{"formula": "Br₂CsIPb", "sg": "P4/mmm, tetragonal", "xc": "HSE06", "calculated band gap [eV]": 2.0}